formula & case & theory & remark & initial-state O 1s binding-energy shift (relative to its element's mean in the defect-free film) [eV] & initial-state O 1s binding-energy shift (relative to the same atom without the defect) [eV] \\
\hline
amorphous InGaZnO4 (a-InGaZnO4) & O atom (bonded to 1 In, 1 Ga and 1 Zn; to 1 In, 1 Ga and 2 Zn without the defect; 1.64 Å from the defect) at interstitial H (charge -1; as a hydroxyl; nearest metals Zn at 2.2 Å, Zn at 2.4 Å, In at 2.8 Å, Ga at 2.9 Å and Zn at 3.1 Å) & r2SCAN & not checked against measurements; a learned potential made the glass; metals trap two of the electrons, and in HSE06 such forms are almost never as stable as charge +1; includes a lasting rearrangement of the glass; without the cell's charged background, about 0.2 eV higher per unit of positive charge; with the core hole its sign may differ & 0.17 & 0.38 \\